First-principles data

CCSD(T)//ωB97X-D3(BJ) gives the gas-phase dissociative electron attachment e⁻ + ZnClI → ZnI + Cl⁻ (remark: not checked against measurements) a thermochemical reaction threshold ΔE(0 K) of 0.87 eV.

ωB97M-V//ωB97X-D3(BJ) predicts that the gas-phase dissociative ionization e⁻ + BH2Me → BH2⁺ + CH3 + 2 e⁻ (remark: not checked against measurements) has a thermochemical reaction threshold ΔE(0 K) of 12.73 eV.

r2SCAN-D4//ωB97X-D3(BJ) predicts that the gas-phase ion-pair formation e⁻ + Ru(C4H6)(CO)3 → Ru(CO)3⁻ + 1,3-C4H6⁺ + e⁻ (ligand: butadiene) (remark: not checked against measurements) has a thermochemical reaction threshold ΔE(0 K) of 9.37 eV.

ωB97M-V//ωB97X-D3(BJ) predicts that the gas-phase dissociative ionization e⁻ + TaF5(NHMe2) → TaF4(NHMe2)⁺ + F + 2 e⁻ (remark: not checked against measurements) has a thermochemical reaction threshold ΔE(0 K) of 12.55 eV.

r2SCAN-D4//ωB97X-D3(BJ) gives the gas-phase dissociative ionization e⁻ + W(NMe2) → W⁺ + NMe2 + 2 e⁻ (remark: not checked against measurements) a thermochemical reaction threshold ΔE(0 K) of 10.93 eV.

B2GP-PLYP-D3(BJ)//ωB97X-D3(BJ) predicts that the gas-phase dissociative ionization e⁻ + MoI5 → MoI4 + I⁺ + 2 e⁻ (remark: not checked against measurements; includes a large, rough spin-orbit shift) has a thermochemical reaction threshold ΔE(0 K) of 11.42 eV.

B2GP-PLYP-D3(BJ)//ωB97X-D3(BJ) gives the gas-phase ion-pair formation e⁻ + ZnEt(vinyl) → ZnEt⁺ + C2H3⁻ + e⁻ (remark: not checked against measurements) a thermochemical reaction threshold ΔE(0 K) of 9.71 eV.

CCSD(T)//ωB97X-D3(BJ) gives dissociative ionization of gas-phase H3PO3 by electron impact to give PO(OH)2⁺ + H + 2e⁻ (parent molecule: phosphonic acid) (remark: not checked against measurements) a thermochemical reaction threshold ΔE(0 K) of 12.03 eV.

CCSD(T)//ωB97X-D3(BJ) predicts that the RuF(CO)2 + F⁻ channel of DEA to gaseous RuF2(CO)2 (remark: not checked against measurements; a ground state's spin is unsure) has a thermochemical reaction threshold ΔE(0 K) of -0.04 eV.

B2GP-PLYP-D3(BJ)//ωB97X-D3(BJ) gives the gas-phase dissociative electron attachment e⁻ + InH(OH) → InH⁻ + OH (remark: not checked against measurements) a thermochemical reaction threshold ΔE(0 K) of 2.16 eV.

PBE0-D3(BJ)//ωB97X-D3(BJ) gives the electron-induced dipolar dissociation of gaseous SnF(OH)3 into SnF(OH)2⁺ and OH⁻ (remark: not checked against measurements) a thermochemical reaction threshold ΔE(0 K) of 10.66 eV.

B2GP-PLYP-D3(BJ)//ωB97X-D3(BJ) predicts that formation of the CF3⁺ fragment ion via e⁻ + Ge(CF3) → Ge + CF3⁺ + 2e⁻ in the gas phase (remark: not checked against measurements; an atom's spin-orbit lowering may be too small) has a thermochemical reaction threshold ΔE(0 K) of 11.61 eV.

B2GP-PLYP-D3(BJ)//ωB97X-D3(BJ) gives the gas-phase dissociative electron attachment e⁻ + Ge(iPr)Cl3 → GeCl3⁻ + iPr (remark: not checked against measurements) a thermochemical reaction threshold ΔE(0 K) of -0.62 eV.

r2SCAN-D4//ωB97X-D3(BJ) predicts that the process HfCl2(NH2)(g) + e⁻ → HfCl(NH2)(g) + Cl⁺(g) + 2e⁻ (remark: not checked against measurements; the spin-orbit correction may lower a closed shell slightly too much) has a thermochemical reaction threshold ΔE(0 K) of 18.53 eV.

ωB97M-V//ωB97X-D3(BJ) gives the process Mo(O)HCl(g) + e⁻ → MoHCl(g) + O⁺(g) + 2e⁻ (remark: not checked against measurements) a thermochemical reaction threshold ΔE(0 K) of 20.31 eV.

CCSD(T)//ωB97X-D3(BJ) gives the gas-phase dissociative ionization e⁻ + AlH2(CF3) → AlH(CF3) + H⁺ + 2 e⁻ (remark: not checked against measurements) a thermochemical reaction threshold ΔE(0 K) of 17.20 eV.

CCSD(T)//ωB97X-D3(BJ) gives the gas-phase ion-pair formation e⁻ + GeH2(tBu) → GeH2⁻ + tBu⁺ + e⁻ (remark: not checked against measurements) a thermochemical reaction threshold ΔE(0 K) of 7.60 eV.

r2SCAN-D4//ωB97X-D3(BJ) predicts that the SnBr3⁻ + H dissociation channel of electron attachment to an isolated SnHBr3 molecule (remark: not checked against measurements) has a thermochemical reaction threshold ΔE(0 K) of -1.25 eV.

ωB97M-V//ωB97X-D3(BJ) predicts that the gas-phase ion-pair formation e⁻ + MoO(NMe2) → Mo(NMe2)⁺ + O⁻ + e⁻ (remark: not checked against measurements) has a thermochemical reaction threshold ΔE(0 K) of 11.22 eV.

PBE0-D3(BJ)//ωB97X-D3(BJ) gives the electron-induced dipolar dissociation of gaseous Zr(SiH3)Cl3 into ZrCl3⁺ and SiH3⁻ (remark: not checked against measurements) a thermochemical reaction threshold ΔE(0 K) of 8.81 eV.

r2SCAN-D4//ωB97X-D3(BJ) gives the gas-phase dissociative electron attachment e⁻ + Al(OiPr)3 → Al(OiPr)2⁻ + OiPr (remark: not checked against measurements) a thermochemical reaction threshold ΔE(0 K) of 3.32 eV.

PBE0-D3(BJ)//ωB97X-D3(BJ) predicts that the gas-phase dissociative electron attachment e⁻ + Zr(allyl)Cl3 → Zr(allyl)Cl2⁻ + Cl (remark: not checked against measurements) has a thermochemical reaction threshold ΔE(0 K) of 3.07 eV.

ωB97M-V//ωB97X-D3(BJ) gives the gas-phase dissociative electron attachment e⁻ + InMe(NiPr2) → In(NiPr2)⁻ + CH3 (remark: not checked against measurements) a thermochemical reaction threshold ΔE(0 K) of 0.73 eV.

r2SCAN-D4//ωB97X-D3(BJ) predicts that the gas-phase dissociative ionization e⁻ + BuPO3H2 → CH3CH2CH2CH2P(O)OH⁺ + OH + 2 e⁻ (parent molecule: butylphosphonic acid) (remark: not checked against measurements) has a thermochemical reaction threshold ΔE(0 K) of 11.94 eV.